Calculated properties

| Crystal | Space group | Functional | Remark | m_e* [m_0] |
|---|---|---|---|---|
| Pb2NiMoO6 | Fm-3m | DFT-PBEsol | doubtful | 0.64 |